DFT results

## TiMo2Al9 [Fmmm]
r²SCAN+rVV10 results
E_form: -0.4 eV/atom

## CsCP [R3m]
GGA-PBEsol results
E_form: 0.6 eV/atom

## RuPt [I41/amd]
r²SCAN+SOC results
E_form: 0.0 eV/atom

## Ga2Sb2SeSTe4 [P2/m]
HSE06+D3(BJ) results
E_form: -0.2 eV/atom

## LiAlC2O6 [R-3]
WC results
remark: doubtful: it includes the strain energy of another functional's geometry
E_form: -2.0 eV/atom

## BaScZn [P4/mmm]
DFT-LDA results
E_form: 0.0 eV/atom

## SnPbSeTe [Pmc21]
r²SCAN+rVV10 results
E_form: -0.5 eV/atom

## Ag4HClBr2 [P2/m]
SOGGA results
E_form: -0.2 eV/atom